{"formula": "isolated slab with 6 metal-atom layers built from bulk P21/c ZrO2 in the (001) orientation", "case": "2×1 cell, bare, doped with 1 Y for Zr and 1 interstitial H per 54 Å² cell, dopants in the middle layers", "xc": "r2SCAN+rVV10", "remark": "not checked against measurements", "ΔE_sol for host + bixbyite Y2O3 + H2O → doped host + monoclinic ZrO2 [eV per Y]": -0.143, "magnitude of the doping-induced change in the vacuum-level step [eV]": 0.04}
{"formula": "a free-standing (101) film of 6 cation layers cut from tetragonal (P42/nmc) HfO2", "case": "indexed on a 3.6 × 3.6 × 5.2 Å cell, with 2 H2O taken up on each face, doped with 2 Y for Hf and 1 O vacancy per 45 Å² cell, dopants in the outermost cation layer at the face with the lower vacuum level before doping", "xc": "one-shot HSE06 on r2SCAN+rVV10 orbitals and geometries", "remark": "not checked against measurements; includes the doped film's leaving its phase", "solution energy relative to bixbyite Y2O3 and monoclinic HfO2 [eV per Y]": -0.774}
{"formula": "unsupported 6-cation-layer slab model of the rutile (P42/mnm) GeO2 (110) surface", "case": "2×1 cell, bare, doped with 2 Y for Ge and 1 O vacancy per 36 Å² cell, dopants in the second cation layer", "xc": "PBEsol on r2SCAN+rVV10 geometries", "remark": "not checked against measurements", "solution energy (taking up bixbyite Y2O3 and giving off rutile GeO2) [eV per Y]": 1.075, "E_vac offset change vs. undoped film (dopant-side face − far face) [eV]": -0.42}